Computed values

1. Sc3InO in Pm-3m, +1% uniaxial strain along [111]: LAK density of states N(E) averaged over approximately EF ± 0.2 eV 0.735 states/eV per atom, E_strain 0.666 meV atom⁻¹, axial stress under uniaxial loading (tensile positive) 1.680 GPa
2. CuPtRh6 in C2/m, on the lattice of Rh6NiCu: r2SCAN+rVV10 density of states N(E) averaged over approximately EF ± 0.2 eV 1.122 states/eV per atom
3. CdSn4S4Te in I4/m, on the lattice of Pb4CdS4Te: SG4 density of states N(E) averaged over approximately EF ± 0.2 eV 0.041 states/eV per atom
4. Ni2ZrGe in P6_3/mmc, +0.8% biaxial strain in the (0001) plane: DFT-LDA density of states N(E) averaged over approximately EF ± 0.2 eV 0.696 states/eV per atom
5. Fe6NO in R-3: GGA-PBEsol density of states N(E) averaged over approximately EF ± 0.2 eV 0.968 states/eV per atom, spin polarization near EF -33.13 %, Hill shear modulus 88.17 GPa, VRH Young's modulus 227.4 GPa, elastic stiffness c11 300.4 GPa, elastic stiffness c12 131.0 GPa
6. MnPt2Fe in Pmmm: WC (remark: not the ground state) density of states N(E) averaged over approximately EF ± 0.2 eV 1.080 states/eV per atom, Fermi velocity averaged over the Fermi surface 3.096 10⁵ m/s, spin polarization near EF -4.54 %, largest local spin magnetic moment μ_spin 3.428 μ_B
7. SmSnO in P4/nmm, on the lattice of LuSnO: HSE density of states N(E) averaged over approximately EF ± 0.2 eV 0.173 states/eV per atom, spin polarization near EF -3.74 %, largest local spin magnetic moment μ_spin 4.891 μ_B
8. fluorite-type CoSi2 in Fm-3m: WC density of states N(E) averaged over approximately EF ± 0.2 eV 0.342 states/eV per atom, Fermi velocity averaged over the Fermi surface 7.554 10⁵ m/s, Hill shear modulus 71.94 GPa, VRH Young's modulus 192.0 GPa, elastic stiffness c11 259.1 GPa, elastic stiffness c12 159.7 GPa [experiment: Young's modulus 160 GPa, C11 225 GPa (single crystal, 298 K, ultrasonic), C12 138 GPa (single crystal, 298 K, ultrasonic)]